We ran r²SCAN+rVV10 with HSE06 band edges on V_{O} in pyrophyllite dehydroxylate (Al₂O₁₁Si₄) (1a site, fractional coordinates 0, 0, 0, growth limit where the defect forms most readily) and found that its E_form at the VBM (q = +2) is -2.64 eV, its E_form at the VBM (q = +1) is -0.84 eV, its E_form at the VBM (q = 0) is 1.38 eV and its E_form at the VBM (q = -1) is 7.47 eV.
We ran r²SCAN with HSE06 band edges on V_{S} in Al₅As₃S₃ [Pmm2, no. 25] (lattice site 2h, frac. coords 0.5 0.34 0.27, in the growth limit where the defect forms most readily) and found that its E_form at the VBM (q = +2) is 0.39 eV, its E_form at the VBM (q = +1) is 1.93 eV, its E_form at the VBM (q = 0) is 1.92 eV, its E_form at the VBM (q = -1) is 3.57 eV and its E_form at the VBM (q = -2) is 5.72 eV.
When Li_{Zn} in AlInO₄Zn [Cmcm, no. 63] (at the allowed chemical potentials that minimize its formation energy) is calculated with r²SCAN with HSE06 band edges (remark: further charges may be stable), the E_form at the VBM (q = 0) is 1.11 eV and the E_form at the VBM (q = -1) is 2.42 eV.
We ran r²SCAN with HSE06 band edges on Hᵢ in BaFPZn [P4/nmm, no. 129] (at the allowed chemical potentials that minimize its formation energy) and found that its E_form at the VBM (q = +1) is 0.47 eV, its E_form at the VBM (q = 0) is 1.68 eV and its E_form at the VBM (q = -1) is 3.48 eV.
We ran r²SCAN+rVV10 with HSE06 band edges on Sᵢ in DyRbS₂ [R3̄m, no. 166] (at the allowed chemical potentials that minimize its formation energy) (remark: further charges may be stable) and found that its E_form at the VBM (q = +2) is 0.64 eV, its E_form at the VBM (q = +1) is 1.09 eV, its E_form at the VBM (q = 0) is 1.53 eV and its E_form at the VBM (q = -2) is 7.57 eV.
When Li_{Be} in BeTe₂Zn [Pmn2₁, no. 31] (at the allowed chemical potentials that minimize its formation energy) is calculated with r²SCAN+rVV10 with HSE06 band edges, the E_form at the VBM (q = 0) is 1.00 eV and the E_form at the VBM (q = -1) is 1.06 eV.
When Ba vacancy in Ba3Zr2O7 [I4/mmm] (site 4e at 0 0 0.19, in the growth that favours it most) is calculated with r²SCAN with HSE06 band edges, the E_form at the VBM (q = +3) is 2.28 eV, the E_form at the VBM (q = 0) is 4.45 eV, the E_form at the VBM (q = -1) is 4.61 eV and the E_form at the VBM (q = -2) is 5.64 eV.
We ran r²SCAN with HSE06 band edges on N_{O} in CaGeO₃ perovskite [Pnma, no. 62] (position 8d, fractional coordinates 0.21, 0.54, 0.71, growth limit with the lowest E_form for this defect) and found that its E_form at the VBM (q = +1) is 1.85 eV, its E_form at the VBM (q = 0) is 3.30 eV and its E_form at the VBM (q = -1) is 5.60 eV.
We ran r²SCAN with HSE06 band edges on Alᵢ in Al₂La₄O₉ [P2₁/c, no. 14] (at the allowed chemical potentials that minimize its formation energy) (remark: further charges may be stable) and found that its E_form at the VBM (q = +3) is -9.73 eV, its E_form at the VBM (q = +2) is -5.55 eV and its E_form at the VBM (q = +1) is -1.52 eV.
When F_{O} in GeO₄Ti [P2₁/c, no. 14] (Wyckoff site 4e at 0.16, 0.19, 0.36, growth conditions giving the lowest defect formation energy) is calculated with r²SCAN with HSE06 band edges (remark: further charges may be stable), the E_form at the VBM (q = +1) is -2.36 eV and the E_form at the VBM (q = 0) is 0.56 eV.
When Kᵢ in As₂K₄Zn [R3̄m, no. 166] (at the allowed chemical potentials that minimize its formation energy) is calculated with r²SCAN+rVV10 with HSE06 band edges, the E_form at the VBM (q = +1) is -1.25 eV and the E_form at the VBM (q = 0) is 0.12 eV.
We ran r²SCAN with HSE06 band edges on V_{Sb} in half-Heusler PtSbY (at the allowed chemical potentials that minimize its formation energy) (remark: further charges may be stable) and found that its E_form at the VBM (q = +2) is 3.46 eV, its E_form at the VBM (q = +1) is 2.76 eV, its E_form at the VBM (q = 0) is 2.88 eV and its E_form at the VBM (q = -1) is 3.48 eV.